crystal	symmetry	functional	result
intermetallic Ti4Ru3Cu3	P21/m	r2SCAN	density 8.29 g/cm³; energy above competing phases 23 meV/atom; cohesive energy 5.45 eV/atom; states at Fermi level 0.40 per eV per atom
lithium magnesium arsenide (Li2MgAs2)	Cm	r2SCAN+rVV10	formation energy -0.68 eV/atom